{"formula": "Ni6SnGeSe8", "sg": "No. 44", "xc": "DFT (LDA)", "DOS within ~0.4 eV of E_F [states/eV per atom]": 0.837}
{"formula": "CaFe2SiP", "case": "(100) slab, ~8 Å thick", "xc": "PBEsol+DMFT", "largest long-lived d-shell local moment in the paramagnetic state [Bohr magnetons]": 1.480, "maximum equal-time d-shell moment [Bohr magnetons]": 2.065, "quasiparticle mass enhancement factor m*/m_b": 2.846}